| Compound | System | Method | Remark | Result |
|---|---|---|---|---|
| gaseous Al(NCO)3 | name: tris(isocyanato)aluminium | ωB97M-V//ωB97X-D3(BJ) | not checked against measurements | IP_vert 11.13 eV; adiabatic ionization potential 10.87 eV; vertical electron affinity (VEA) 0.01 eV; adiabatic EA 1.32 eV; negative-ion vertical detachment energy 2.69 eV |
| gaseous BMe3(OH2) | name: aquatrimethylboron | PBE0-D3(BJ)//ωB97X-D3(BJ) | not checked against measurements | IP_vert 9.85 eV; adiabatic ionization potential 8.51 eV |
| gaseous tBuSH | name: tert-butanethiol | B2GP-PLYP-D3(BJ)//ωB97X-D3(BJ) | - | IP_vert 8.96 eV; adiabatic ionization potential 8.85 eV |
| gaseous Zr(CF3)Cl3 | name: trichloro(trifluoromethyl)zirconium | ωB97M-V//ωB97X-D3(BJ) | not checked against measurements | IP_vert 11.19 eV; adiabatic ionization energy (rearranged cation) 9.66 eV; vertical electron affinity (VEA) 1.56 eV; adiabatic EA 2.11 eV; negative-ion vertical detachment energy 2.61 eV |
| gaseous InH2(NH2) | name: amidodihydridoindium | PBE0-D3(BJ)//ωB97X-D3(BJ) | not checked against measurements | IP_vert 9.14 eV; adiabatic ionization potential 8.47 eV; adiabatic EA 0.36 eV; negative-ion vertical detachment energy 1.04 eV |
| gaseous HfO(OH) | name: hydroxooxohafnium | B2GP-PLYP-D3(BJ)//ωB97X-D3(BJ) | not checked against measurements | IP_vert 7.33 eV; adiabatic ionization potential 7.26 eV; vertical electron affinity (VEA) 1.46 eV; adiabatic EA 1.52 eV; negative-ion vertical detachment energy 1.57 eV |
| gaseous AlBr3(C2H4) | name: tribromo(ethylene)aluminium | r2SCAN-D4//ωB97X-D3(BJ) | not checked against measurements | IP_vert 9.62 eV; adiabatic ionization potential 9.44 eV; vertical electron affinity (VEA) 0.34 eV; adiabatic EA 2.15 eV; negative-ion vertical detachment energy 3.27 eV |
| gaseous VBr2 | name: vanadium dibromide | CCSD(T)//ωB97X-D3(BJ) | not checked against measurements | IP_vert 9.28 eV; adiabatic ionization potential 8.86 eV; vertical electron affinity (VEA) 1.55 eV; adiabatic EA 1.65 eV; negative-ion vertical detachment energy 1.90 eV |
| gaseous WO2Me2 | name: dimethyldioxotungsten | B2GP-PLYP-D3(BJ)//ωB97X-D3(BJ) | not checked against measurements; spin-contaminated | IP_vert 11.26 eV |
| gaseous CrMe | name: methylchromium | PBE0-D3(BJ)//ωB97X-D3(BJ) | not checked against measurements | IP_vert 7.40 eV; adiabatic ionization potential 7.36 eV; vertical electron affinity (VEA) 0.35 eV; adiabatic EA 0.37 eV; negative-ion vertical detachment energy 0.37 eV |
| gaseous InCl(OH) | name: chloro(hydroxo)indium | CCSD(T)//ωB97X-D3(BJ) | not checked against measurements | IP_vert 8.82 eV; adiabatic ionization potential 7.93 eV; vertical electron affinity (VEA) 2.39 eV; adiabatic EA 2.99 eV; negative-ion vertical detachment energy 3.49 eV |
| gaseous InMe3(py) | name: trimethyl(pyridine)indium | r2SCAN-D4//ωB97X-D3(BJ) | not checked against measurements | IP_vert 7.75 eV; adiabatic ionization potential 6.90 eV; vertical electron affinity (VEA) 0.19 eV; adiabatic EA 0.65 eV; negative-ion vertical detachment energy 0.86 eV |